First-principles data

Calculations on Cs2KZrOH5 (I4mm) (+1% uniaxial strain along [100], other dimensions held) with r2SCAN meta-GGA yield a static dielectric constant of 9.8.

Calculations on Mo4STe7 (P3m1) (-3% uniaxial strain along [0001]) with r2SCAN+rVV10 yield a strain energy of 3.598 meV per atom and a tension-positive uniaxial stress of -1.690 GPa.

With DFT-LDA, we obtain for ScCd2 (P6/mmm) (on the lattice of ScZn2) (remark: without LO-TO splitting) a top zone-centre optical mode of 305 cm⁻¹.

Calculations on Rb2CaThO4 (P2/m) (+3.6% biaxial strain in the (010) plane, other dimensions held) with DFT (PBEsol) yield a static dielectric constant of 20.4.

Calculations on NaLi2AgSr2S4 (Cm) with DFT (PBEsol) yield a polycrystalline longitudinal elastic wave velocity vl of 4.884 km/s, a transverse sound velocity vt of the polycrystalline aggregate of 2.740 km/s and a Debye temperature from elastic constants of 327.1 K.

Calculations on Ga6N5As (P31m) with GAM yield an atomic volume of 13.8 Å^3/atom.

Calculations on Li2SnGeSeS3 (Cm) with SevenNet-l3i5 (machine-learned potential) yield a GH of 12.10 GPa, a Young's modulus (Voigt–Reuss–Hill average) of 31.00 GPa, a maximum phonon frequency at Γ (simulation cell) of 356.2 cm⁻¹, a polycrystalline Poisson's ratio ν (Hill average) of 0.281, a polycrystalline longitudinal elastic wave velocity vl of 3.424 km/s and a transverse sound velocity vt of the polycrystalline aggregate of 1.890 km/s.

Calculations on InGaTe2 (Pmn21) with mBEEF (remark: doubtful: it includes the strain energy of another functional's geometry) yield a formation energy from the elements of -0.25 eV atom⁻¹.

Calculations on MnCo2AuN (P4/mmm) with optPBE-vdW yield a density of states within about 0.2 eV of the Fermi energy of 0.781 states/eV per atom, a spin polarization around the Fermi energy of -46.02 % and a maximum atom-resolved spin moment of 3.247 Bohr magnetons.

Calculations on YAgSeS (P3m1) with AM05 yield a formation energy from the elements of -1.23 eV atom⁻¹.

Calculations on HfPdZn2 (P4/mmm) with DFT (PBEsol) yield a lowest zone-center optical phonon frequency (negative if imaginary) of 83.07 cm⁻¹.

With PET-OMat-S+D3(BJ) (machine-learned potential), we obtain for Sr2CrNbO6 (C2/m) (+3% uniaxial strain along [010]) (remark: not the ground state) a lowest zone-center optical phonon frequency (negative if imaginary) of -37.15 cm⁻¹.

Calculations on InAl2P2As (I-4m2) (-1.5% biaxial strain in the (110) plane) with r2SCAN meta-GGA yield a theoretical band gap of 1.71 eV.

With HSE06 hybrid DFT, we obtain for Ag3Ga (Pm-3m) (+0.8% biaxial strain in the (111) plane) a lowest zone-center optical phonon frequency (negative if imaginary) of 81.15 cm⁻¹.

With vdW-DF-C09, we obtain for TiPdZn2 (Pmmn) (remark: doubtful: it includes the strain energy of another functional's geometry) a formation energy from the elements of -0.48 eV atom⁻¹.

With DFT (PBEsol), we obtain for B2 MnPd (Pm-3m) (-2% biaxial strain in the (110) plane) (remark: not the ground state) a density of states within about 0.2 eV of the Fermi energy of 0.579 states/eV per atom, a spin polarization around the Fermi energy of -55.75 %, a maximum atom-resolved spin moment of 3.907 Bohr magnetons and an avg. in-plane stress (+ = tension) of -5.475 GPa. Measurements on unstrained MnPd (P4/mmm) find an ordered moment of 4.4 μB (for Mn, neutron diffraction).

With DFT (PBEsol), we obtain for Ag2CuBiO4 (P1) a mass per unit volume of 7.853 g/cm³, a mean nearest-neighbour distance of 2.025 angstrom, a unit cell dimension a of 4.314 angstrom, a b of 5.585 angstrom, a c-axis lattice parameter of 5.922 angstrom and an average distance from the Bi site to its 4 nearest neighbors of 2.147 angstrom.

With HSE06 hybrid DFT, we obtain for disodium selenide (Na2Se) (P-3m1) a theoretical Eg (direct) of 2.196 eV.

With MACE-MPA-0 (machine-learned potential), we obtain for BaCaCu4Si4 (Cmmm) an incompressibility of 78 GPa.

Calculations on Zn4SeS3Cl4 (P1) with DFT (PBEsol) yield a GH of 13.72 GPa, a Young's modulus (Voigt–Reuss–Hill average) of 33.03 GPa, a polycrystalline Poisson's ratio ν (Hill average) of 0.204, a polycrystalline longitudinal elastic wave velocity vl of 3.213 km/s and a transverse sound velocity vt of the polycrystalline aggregate of 1.960 km/s.

Calculations on CoRuAg (I4mm) with BEEF-vdW (remark: doubtful) yield a formation energy from the elements of 0.39 eV atom⁻¹.

Calculations on CdSnAsSb (Cc) with optB88-vdW yield an atomic volume of 33.2 Å^3/atom.

With r2SCAN meta-GGA, we obtain for Sr2AgAuO4 (C2/m) a mean bond length at the Sr site for 6-fold coordination of 2.565 angstrom.

With DFT-LDA, we obtain for LaYInZn (F-43m) a density of states within about 0.2 eV of the Fermi energy of 0.949 states/eV per atom and a ⟨vF⟩ of 2.537 10⁵ m/s.

Calculations on V5Pd (Cmmm) with HSE06 hybrid DFT yield a density of states within about 0.2 eV of the Fermi energy of 0.599 states/eV per atom.

With HSE06 hybrid DFT, we obtain for CdMg2S2Se (R3m) (at 8 GPa) a unit cell dimension a of 3.963 angstrom, a c-axis lattice parameter of 29.19 angstrom, a mass per unit volume of 3.816 g/cm³, a mean nearest-neighbour distance of 2.407 angstrom, a minimum first-shell coordination distance d_min of Mg of 2.371 angstrom and a distance from magnesium to the furthest atom in its first coordination sphere of 2.475 angstrom.

Calculations on carborundum (SiC) (P3m1) (+1.5% biaxial strain in the (11-20) plane) with GW (G0W0 from HSE06) yield a theoretical Eg (direct) of 4.179 eV. Measurements on unstrained SiC (cubic, F-43m) find a smallest direct gap of 6.0 eV (300 K).

With r2SCAN+D3(BJ), we obtain for magnesium antimonate (MgSb2O6) (C2/m) an average electron effective mass of 0.32 m0.

With MGGAC, we obtain for MnPtCu2 (I4/mmm) a density of states within about 0.2 eV of the Fermi energy of 0.331 states/eV per atom, a ⟨vF⟩ of 7.359 10⁵ m/s, a spin polarization around the Fermi energy of -24.81 % and a maximum atom-resolved spin moment of 4.080 Bohr magnetons.

With SCAN+rVV10, we obtain for Hf2NiAl (Pmm2) a density of states within about 0.2 eV of the Fermi energy of 0.801 states/eV per atom and a ⟨vF⟩ of 2.510 10⁵ m/s.

With DFT (PBEsol), we obtain for Sr2LaNbO6 (C2/m) an atomic volume of 14.9 Å^3/atom.

With DFT (PBEsol), we obtain for Ca6Se4S (C2) an atomic volume of 26.5 Å^3/atom.